DFT results

According to LAK, AlB2-type MgB2 in #191 (remark: without LO-TO splitting) has a maximum zone-center phonon frequency (no LO-TO splitting) of 720 cm⁻¹.